Simulation summary

crystal  case  theory  remark  result
Ru (0001), bare  dicobalt hexacarbonyl tert-butylacetylene adsorbed on a full inhibitor layer of (dimethylamino)trimethylsilane (bound by SiMe3(NMe2) → SiC5H14N* + ½ H2; 1.9 per nm²), less one molecule per cell,, 1.57 nm² supercell  transition-state theory on optB88-vdW//r2SCAN+rVV10  not checked against measurements; with estimated vibrations  Arrhenius activation energy of molecular desorption (250 °C) 6.38 eV; log10 of the rate constant of molecular desorption in s⁻¹ (150 °C) -53.4; log10 of the rate constant of molecular desorption in s⁻¹ (250 °C) -38.8; log10 of the rate constant of molecular desorption in s⁻¹ (350 °C) -29.0
bare cubic TaN(100), distorted  MoO2Cl2 adsorbed on a full inhibitor layer of aniline (bound by aniline → C6H6N* + ½ H2; 3.9 per nm²), less one molecule per cell,, 1.54 nm² cell  transition-state theory on r2SCAN+rVV10  not checked against measurements; its electronic state is in doubt; the ideal slab's distortion is peculiar to this cell; with estimated vibrations  Arrhenius activation energy of molecular desorption (400 °C) 5.97 eV; log10 of the prefactor of molecular desorption in s⁻¹ (400 °C) 19.8; log10 of the rate constant of molecular desorption in s⁻¹ (250 °C) -37.8; log10 of the rate constant of molecular desorption in s⁻¹ (400 °C) -24.9; log10 of the rate constant of molecular desorption in s⁻¹ (550 °C) -16.8